Simulation summary

Crystal; Case; Functional; Remark; Bader charge on Zr [e]; Combined Bader charge of the ligands [e]; Δz of the Zr atom (positive outward) [angstrom]; d_min(Zr–surface) [angstrom]; Number of bonds still linking the Zr atom to the surface
amorphous-state ZrF4; top Zr atom (originally bonded to 6 F) carrying 2 OCH3 (the surface has 2 F fewer), lateral cell area of 1.39 nm²; r²SCAN+rVV10; one site of one small amorphous model; 2.77; -1.10; -0.15; 2.08; 5